S-substituted hexagonal MoSi2(10-11) (one Mo site, 2.4 Å below the Si-terminated surface), off-site relaxation of S by rev-vdW-DF2 (remark: this method missed its lab check on pure metals; metastable, as a structure with a displaced host atom lies over 1 eV lower) -> ΔE for host + H2S(g) → host with S replacing one Mo + H2(g) + Mo(s) 3.37 eV, E_seg (vs. equivalent site 4.6 Å deep, negative when this site is preferred) -0.33 eV
a Si vacancy near the interface of SiO2 on 4H-SiC(1-100), 1.0 Å into the 4H-SiC from interface 1, at a site bonded to 3 C + 1 O by r2SCAN meta-GGA (remark: one site in one model; the defect moves or rebonds away from this site; includes a wider rearrangement of the stack; the same calculation in HSE06 missed its lab check) -> effective U for charge state +1 0.48 eV, effective U for charge state 0 0.66 eV
Co-decorated Σ3(112)/[1-10] STGB in fcc-Rh, substitutional solute on the Rh site, 2.83 atoms nm⁻² by PBEsol + Landauer transport (remark: the same calculation in r2SCAN missed its lab check on pure metals' clean boundaries; the functionals differ widely on the added resistance; what a magnetic solute adds depends strongly on the functional; may not be converged) -> spin-up RA product 0.835 fΩ m², spin-down specific resistance 0.866 fΩ m²
an O dangling bond (backed by two Hf) near the interface of amorphous HfO2 on monolayer WS2, 1.5 Å into the amorphous HfO2 from interface 2, total charge 0, reaction: O-H → bare O + H on a nearby anion by HSE06+D3(BJ) + transition-state theory with a kT/h prefactor (remark: one path at one site in one model; not checked against measurements) -> log10(kf/s⁻¹) with zero-point energy correction at 125 °C 8.3, log10(kf/s⁻¹) with zero-point energy correction at 400 °C 10.4
beta-Ga2O3 in C2/m, Mg on Ga's site next to Sn on Ga's site, charge +1, spin 1/2, on the Ga site with 6 O at a mean 2.00 Å and the Ga site with 6 O at a mean 2.00 Å, about C1 symmetry, nucleus: Ga with 4 O at 1.81 to 1.92 Å, 1.92 Å from the atom with the most spin by PBEsol on HSE06 geometries (remark: the isotropic part lacks core polarization) -> ⁶⁹Ga isotropic hyperfine coupling -56.5 MHz, anisotropic part (A∥ − a_iso)/2 of the ⁶⁹Ga hyperfine interaction 1.78 MHz
indium gallium zinc oxide in No. 160, substitutional platinum impurity at the gallium site, chemically ordered cell, net defect charge -1, Pt relaxes away from the substitutional site by HSE06 hybrid DFT (remark: its small supercell probably lowers the symmetry) -> d(Pt–O) for the 2 closest O neighboring Pt or its starting site 2.00 angstrom, Pt–O stretching force constant for the 2 nearest O atoms among the neighbors of Pt and of its initial site 14.3 eV/Å², d(Pt–O) for the 3rd–4th closest O atoms among the neighbours of Pt and of its original site 2.03 angstrom, radial force constant for the 3rd to 4th shortest Pt–O contacts (counting O atoms neighbouring Pt or its unrelaxed site) 11.3 eV/Å², interatomic distance between Pt and the 5th nearest of the oxygen atoms neighboring it or its starting position 2.61 angstrom, stretching constant k(Pt–O) for the 5th nearest O among atoms neighboring Pt or its starting site 1.3 eV/Å²
amorphous multicomponent oxide with In, Ga and Zn cations in a mole ratio of 1:2:1, O atom (bonded to 2 Ga and 1 Zn at 1.84 to 2.03 Å), pristine structure from quench run 5 by HSE06 on r²SCAN geometries (remark: such values missed their lab check; a learned potential made the glass) -> C_Q (e²qQ/h) of ¹⁷O 5.41 MHz
thermal ALD of Ru on Ru(0001) from RuH2(PF3)4, then HCHO, doses: 10 Pa for 2 s then 100 Pa for 10 s, with 5 s purges by a mean-field microkinetic model on optB88-vdW//rev-vdW-DF2 (worse than guessing on published processes) (remark: this model missed its lab check; unlimited, CVD-like growth from an endless supply of gas, with solid C favoured) -> net Ru atom uptake per ALD cycle at 100 °C 0.32 atoms/nm²
Si–N bond-breaking step in the wet etching of SiCN (modeled by the Si(CH2SiH3)(OH)2-NHSiH3 cluster) by aqueous HO2⁻ with retention of the etchant's O–O bond, 3 additional explicit water molecules, 1 M etchant, associative mechanism by ωB97M-V/C-PCM//B3LYP-D4 (remark: this method missed its lab check; the change with temperature is unreliable; ωB97M-V's Si-N barriers are far below those from measured etch rates) -> log10 of the reaction rate per bond in 1/s from the Eyring equation at 80 °C with 1 M etchant 3.0
ordered Hf0.5Zr0.5O2 in No. 7, scandium–silicon defect pair (Sc_Hf–Si_Hf), polar orthorhombic phase, Hf and Zr in alternate (001) planes, charge -1, C1 symmetry, local vibrational mode: the 3rd highest of 3 by r2SCAN meta-GGA (remark: its lab check passed, but had no case like this; the structure may be metastable in r2SCAN; may lie within the host's longitudinal optical band) -> isotopic shift Δν in the harmonic approximation (³⁰Si relative to ²⁸Si at the Si atom of the defect) -9.6 cm-1
reaction Ir(cod)(Cp)* → Ir(cyclo[CCHCHCHCH])(cod)* + H* on Ir(211) precovered with 7.7 NH per nm², 1.82 nm² cell, cod: 1,5-cyclooctadiene by rev-vdW-DF2 (remark: this method missed its lab check on clean surfaces' barriers; an adsorbate's ring lies on the surface, and has nearly left its metal) -> Ea from the adsorbed reactant 0.86 eV
β-Si3N4(0001) termination carrying 6.0 OH + 6.0 NH per nm², Ga atom (bonded to 3 C, and to O of the surface) of intact adsorbed GaMe3, coverage 0.67 × 10¹⁴ cm⁻² by HSE06 ΔSCF on r²SCAN+rVV10 geometries (remark: its lab check passed, but had no case like this; the surface is metastable, as it has a lower form; its calibration, in a metal, may not carry over) -> Ga 2p3/2 BE (vs. E_vac of the adsorbate-free surface, one-point calibration to experiment) 1121.99 eV
diffusion of the pair of substitutional Ni and a vacancy on Al sites in bulk CsCl-type IrAl by RPBE (remark: not checked against measurements) -> migration barrier Em 2.70 eV
m-zirconia, fluorine–silicon defect pair (F_O–Si_Zr), charge -1, on the O site with 4 Zr at 2.15 to 2.27 Å, atom: F with 3 Zr at 2.19 to 2.29 Å, 3 O at 2.44 to 2.59 Å and 1 Si at 2.71 Å, part of the defect by HSE06 ΔSCF on r²SCAN geometries (remark: such values missed their lab check, which had only other elements) -> F 1s core-level binding energy shift relative to substitutional F on the O site in charge state +1 -0.91 eV
decomposition of Co(CO)4* to Co(CO)3* + CO* on CH3-covered Co/Si-terminated CoSi(100) at 5.1 CH3/nm², simulation cell of 1.17 nm² in the surface plane by RPBE//rev-vdW-DF2 (remark: the barrier may be too low, as DFT didn't follow the whole path; no saddle was found on the path) -> highest energy on the proposed pathway, relative to the vapor-phase reactant -0.25 eV
ordered Mg0.75Cd0.25Te in No. 215, substitutional phosphorus impurity at the tellurium site, atomically ordered alloy by DD-RSH-CAM (remark: this method missed its lab check) -> lowest stable charge state q -1 e
H-terminated Si(110) (one H per surface Si atom), etch step (*Si)(*SiH)Si(OH)2 + H2O(g) → (*Si)Si(OH)3 + *SiH2 (H2O breaking the Si-Si chain bond; once the site has reacted with 1 H2O), periodic slab with a lateral area of 1.25 nm² by r²SCAN+rVV10 -> Si-O distance at the transition state (a bond that the reaction forms) 1.84 Å, Si-H distance at the transition state (a bond that the reaction forms) 1.85 Å, scissile O–H bond length in the transition structure 1.16 angstrom, scissile Si–Si bond length in the transition-state geometry 3.06 angstrom, lower limit of the transition-state imaginary vibrational frequency 798 cm-1
α-cristobalite SiO2(101) with 4.9 single silanols per nm², intact adsorbed WO2Cl2, coverage 0.61 per nm² by r²SCAN on r²SCAN+rVV10 geometries -> change in the vacuum energy level from the adsorbate-free to the adsorbate-covered surface 0.20 eV
gas-phase dipolar dissociation e⁻ + WOCl4(py) → WCl4(py)⁺ + O⁻ + e⁻, py: pyridine by r²SCAN-D4//ωB97X-D3(BJ) (remark: not checked against measurements) -> thermochemical onset at 0 K 11.71 eV
amorphous HfO2 with 6.7 OH per nm², surface O atom (bonded to Hf, and to Ge of the adsorbate; accepting an H bond from O; level with the adsorbate-free surface's top heavy atom) beside reacted GeCl4 (split into Cl3Ge (on O) and Cl (on Hf)), coverage 0.84 per nm² by r²SCAN+rVV10 (remark: one small patch, and a learned potential made the glass; other products may be lower) -> r(O-Hf) 2.14 angstrom, O(surface)-Ge(adsorbate) bond distance 1.72 angstrom, H···acceptor distance of the hydrogen bond accepted from O 1.46 angstrom
interstitial O in amorphous In-Zn oxide (In:Zn = 1:3), at a site where it rests at charge 0 as a peroxide ion, with O bonded to Zn at 1.94 Å, Zn at 2.08 Å, Zn at 2.15 Å, and O bonded to Zn at 1.99 Å, Zn at 2.14 Å, Zn at 2.29 Å by HSE06 hybrid DFT (remark: a learned potential made the glass; not checked against measurements, and a related check on crystals missed; a single hole may be bound too weakly; one site in one model; includes a lasting rearrangement of the glass; a lower form of another sort isn't counted) -> (0/1-) acceptor level below the conduction band -0.21 eV
gaseous Co(NH2)(cod)⁺, quartet, cation of: amido(1,5-cyclooctadiene)cobalt by r²SCAN-D4//ωB97X-D3(BJ) (remark: the doublet is spin-contaminated, so the true gap may differ much) -> electronic energy of the doublet relative to the quartet 0.10 eV
gas-phase abstraction Rh(EtCp)(CO)2 + Cl → Rh(cyclo[C(CHCH3)CHCHCHCH])(CO)2 + HCl by collision theory for hard spheres 5 Å across (remark: not checked against measurements; no saddle was found, and the real rate may be far lower) -> upper bound on log10(k∞/cm³ molecule⁻¹ s⁻¹) at 100 °C -9.4, upper bound on log10(k∞/cm³ molecule⁻¹ s⁻¹) at 200 °C -9.4, upper bound on log10(k∞/cm³ molecule⁻¹ s⁻¹) at 300 °C -9.3, upper bound on log10(k∞/cm³ molecule⁻¹ s⁻¹) at 400 °C -9.3
surface reaction SiH3F_ads → SiH3_ads + F_ads on Ti5Si3(0001), Si/Ti termination by RPBE//rev-vdW-DF2 (remark: the program warned about an electronic state; it probably has a faster way to split) -> Ea from the adsorbed reactant 0.39 eV, apparent activation energy relative to the gas-phase reactant -1.42 eV
perovskite CaTiO3:La,Sc (4 La_Ca + 4 Sc_Ti per 8 f.u.), one SQS supercell relaxed to zero stress, P1 symmetry by HSE06 on r²SCAN+rVV10 geometries (remark: not checked against measurements) -> calculated E_gap 4.09 eV
clean monoclinic WO3(001) surface, recoil ejection of WO from the surface, outward momentum normal to the surface imparted to the entire WO moiety, attached via 5 W–O bonds with its W lying 1.65 Å beneath the topmost atom, 1.08 nm² simulation cell, 0 K by r²SCAN molecular dynamics (remark: not checked against measurements) -> est. post-escape outward K.E. of WO3 (recoil energy 14.58 eV) 1.94 eV, est. post-escape outward K.E. of WO3 (recoil energy 16.6 eV) 3.81 eV, est. post-escape outward K.E. of WO3 (recoil energy 27.66 eV) 13.81 eV
bare (100)-oriented germanium surface with asymmetric dimers in a primitive (2×2) pattern, surface Ge atom (bonded to 3 Ge, and to Mg of the adsorbate; 0.3 Å below the adsorbate-free surface's top heavy atom) beside intact adsorbed MgCp2, coverage 0.78 × 10¹⁴ cm⁻² by PBEsol ΔSCF on r²SCAN+rVV10 geometries (remark: its lab check passed, but had no case like this; partly dissociated, with a bond stretched by over 18%; a 3p hole stands in for the 3d one) -> Ge 3d5/2 BE (vs. E_vac of the adsorbate-free surface, one-point calibration to experiment) 33.43 eV, ΔEB(Ge 3d5/2) relative to the substrate line -0.39 eV
reaction Ti(N(CH3)2)3(Cp)* → Ti(CH3NCH2)(N(CH3)2)2(Cp)* + H* on Si-terminated C54-TiSi2(111) precovered with 17.6 Ti per nm², simulation cell of 1.82 nm² in the surface plane by harmonic transition-state theory on r²SCAN+rVV10//rev-vdW-DF2 (remark: the same calculation in rev-vdW-DF2 missed its lab check on clean surfaces' barriers; the program warned about an electronic state; an adsorbed state may be short-lived; may be too fast, as any rise to the separated fragments isn't counted) -> log10 of the forward rate constant in s⁻¹ at 200 °C 9.2, log10 of the forward rate constant in s⁻¹ at 300 °C 9.7, log10 of the forward rate constant in s⁻¹ at 400 °C 10.2
gaseous GaMe(OAc), name: (acetato)(methyl)gallium by binary-encounter-Bethe (BEB) theory on Hartree-Fock orbitals with an ωB97M-V threshold (remark: this method missed its lab check) -> peak value of the total electron ionisation cross-section Q_ion 12.5 Å²
the aqueous cleavage of the Si-N bond of SiF3-NHSiH3 (a cluster model of silicon nitride) by HF, 2 further explicit waters, etchant at 1 mol/L, associative path by r²SCAN-D4/SMD//B3LYP-D4 (remark: this method missed its lab check) -> relative Gibbs energy of the pre-reactive complex (25 °C, separated reactants as zero) 22.9 kJ mol⁻¹, Gibbs free energy of the first transition state (Si-F bond formation and H transfer) relative to the separated reactants at 25 °C 22.7 kJ mol⁻¹, G_rel of the 1st intermediate (adduct, T = 25 °C, referenced to separated reactants) 3.4 kJ mol⁻¹, second-intermediate free energy referenced to the free reactants (adduct, 25 °C) -27.5 kJ mol⁻¹, free energy of the Si–O bond-forming transition state TS3 relative to the isolated reactants at 25 °C -18.4 kJ mol⁻¹, ΔG(INT3, adduct) vs. separated reactants at 25 °C -54.0 kJ mol⁻¹
second intermediate in the aqueous cleavage of the Si-Ge bond of Si(OH)-Ge at a corner of a ten-atom cage cut from silicon and capped with H, as on a (111) face, with Si elsewhere (a cluster model of SiGe) by HF2⁻, 3 further explicit waters, etchant at 1 mol/L, associative path; at this point: with the bond broken and a new group on the center by ωB97M-V/SMD//B3LYP-D4 -> Wiberg bond index (WBI) for the Si-Ge bond to the departing group 0.18, net atomic charge of the silicon centre from intrinsic atomic orbitals 1.06 e, IAO atomic charge on the departing Ge atom -0.34 e, WBI of the newly formed Si–F bond 0.53
Mg_2 on Mo(110)-(2×1)-O (0.5 ML, threefold hollow sites), putative ground state, reactive adsorption included by GGA-PBEsol (remark: the same calculation in r2SCAN+rVV10 missed its lab check; it reacts with the surface, and a lower structure may well be missing) -> binding energy per atom relative to isolated adatoms (positive = bound) 0.11 eV, formation energy per metal atom (reference: bulk metal) -0.35 eV, Eb/n relative to isolated gas-phase atoms (positive = bound) 2.07 eV